First-principles data

Q: What does transition-state theory on r2SCAN+rVV10 (no better than guessing on published processes) give for the initial uptake of tricarbonyl(trimethylenemethane)ruthenium after the inhibitor butanal (100 Pa; a layer with a one-molecule gap in each cell wherever it stays) on bare Ru(0001) surface relative to amorphous TiO$_{2}$ with 4.1 OH nm⁻² (10 Pa precursor partial pressure) (remark: this method missed its lab check on sticking probabilities; first steps on ideal surfaces, not a film's selectivity; one patch of a glass that a learned potential made; this approach missed its lab check on selectivity; uptake on Ru(0001) is rough; uptake on TiO2 is rough)?
A: The log10[uptake rate on Ru(0001) / uptake rate on TiO$_{2}$] at 150 °C is 8.8 and the log10[uptake rate on Ru(0001) / uptake rate on TiO$_{2}$] at 250 °C is 7.7.